SiH4 adsorbed on α-cristobalite SiO2(101) with 4.9 OCH3 per nm², coverage 0.61 per nm², intact / RPA@PBEsol//r2SCAN+rVV10 (remark: not checked against measurements) / adsorption energy, defined as E(adsorbate/surface) − E(surface) − E(free adsorbate) -0.12 eV
iPrOH adsorbed on Si(110), with one H on each top Si atom, 0.80 intact molecules per nm² / ωB97M-V//r2SCAN+rVV10 (remark: not checked against measurements) / adsorption energy, defined as E(adsorbate/surface) − E(surface) − E(free adsorbate) -0.34 eV